Crystal, System, Functional, Zn–F Wiberg BO, Wiberg index of the zinc–water bond
[ZnF₂(H₂O)₄] (solvent: water), S = 0 state in an octahedral environment, ωB97M-V/SMD//B3LYP-D4 with no outer waters, 0.16, 0.09